{"compound": "TlMo₆O₁₇", "space_group": "P3̄m1", "method": "r²SCAN+U", "net magnetic moment μ [μB per atom]": 0.00}
{"compound": "Y₄FeAg", "space_group": "C2/c", "method": "r2SCAN meta-GGA", "average volume of yttrium atoms by Bader partitioning [Å³]": 22.3, "average volume of iron atoms by Bader partitioning [Å³]": 30.1, "average volume of silver atoms by Bader partitioning [Å³]": 40.1}